DFT results

DFT (LDA) predicts that VHfS₄ (P6̄m2, hexagonal) has a density of states within about 0.2 eV of the Fermi energy of 0.449 states/eV per atom, a spin polarization near the Fermi level of -45.34 % and a largest atomic spin magnetic moment of 0.550 μB. DFT (LDA) gives TiIrPt (P6₃/mmc, hexagonal) a density of states within about 0.2 eV of the Fermi energy of 0.603 states/eV per atom.